First-principles data

With ωB97M-V/SMD//B3LYP-D4, we obtain for HF-mediated Si–O bond cleavage of SiH$_{3}$-OH in water (extra explicit waters: 3, etchant: 1 M, mechanism: associative) (remark: this method missed its lab check) a ΔG of the second intermediate vs. separated reactants (adduct, 25 °C) of 5.0 kJ/mol and a relative free energy of the product complex (PC) at 25 °C, with the sum of the isolated reactants set to zero of 11.0 kJ/mol. Calculations on H$_{3}$PO$_{4}$-facilitated water attack on cluster-modeled SiO$_{2}$ (Si(OSiH$_{3}$)$_{2}$Cl-OSiH$_{3}$) with Si-O bond rupture in an aqueous medium (extra explicit waters: 3, etchant: 1 M, mechanism: associative) with LC-ωPBE-D3(BJ)/SMD//B3LYP-D4 (remark: this method missed its lab check) yield a ΔG of the second intermediate vs. separated reactants (adduct, 25 °C) of 44.0 kJ/mol and a free energy at 25 °C of the third activated complex (cleavage of the Si-O bond) with the separated reactants taken as zero of 57.2 kJ/mol. Calculations on HF-induced splitting of SiF$_{3}$-OSiH$_{3}$ (SiO$_{2}$ model cluster) at its Si–O bond under aqueous conditions (microsolvated with 1 extra H2O, 1 mol·L⁻¹ etchant, associative (via adduct)) with ωB97M-V/C-PCM//B3LYP-D4 (remark: this method missed its lab check; a structure keeps a stray imaginary mode) yield a ΔG of the second intermediate vs. separated reactants (adduct, 25 °C) of 27.0 kJ/mol.